Calculated properties

| Compound | Symmetry | Theory | Mean plasma energy ħω_p [eV] |
|---|---|---|---|
| AlGa₂Pd₂ | P-3m1, No. 164 | r²SCAN, from the Fermi surface | 5.85 |
| B₁₅Ta₁₆ | C2, No. 5 | r²SCAN, from the Fermi surface | 2.49 |